Simulation summary

trigonal CrNiSe2 (P-3m1, #164) / r²SCAN / maximum local magnetic moment: 3.21 Bohr magnetons / spontaneous magnetization: 0.34 T / abs(P(EF)): 100 % / energetic preference for ferromagnetism over the lowest-lying alternative ordering: 63 meV per magnetic atom